Task: estimate the transition-state theory on rev-vdW-DF2//r²SCAN+rVV10 result for the reaction O-H* + GaCl3 → O-GaCl2* + HCl on amorphous HfO2 with 6.7 OH per nm² (1.19 nm² cell, gas at 10 Pa) (remark: this method missed its lab check on sticking probabilities; a lower path may exist; an upper limit; one patch of a glass that a learned potential made; the products lie above the transition state; the saddle covers only an earlier part of the step; with estimated vibrations).
Answer: log10 of the reaction probability per collision (250 °C) 0.0